| Compound | System | Theory | Remark | Adsorption energy before reaction, E(adsorbed) − E(separated) [eV] | Energy of reaction, from isolated reactants to product [eV] | Best-site reaction energy, separated reactants to product (best of the sites found) [eV] |
|---|---|---|---|---|---|---|
| SiO2(101) surface (α-cristobalite) bearing 4.9 OH/nm² as single silanols | reaction O-SiHMe(OEt)* + O3 → O-SiMe(OEt)(OOOH)* (oxidant's insertion; following O-H* + SiHMe(OEt)2 → O-SiHMe(OEt)* + EtOH; the grafted Si is bonded to one O of the surface), 1.63 nm² cell | HSE06-D3(BJ)//r²SCAN+rVV10 | not checked against measurements | -0.20 | -3.85 | -3.98 |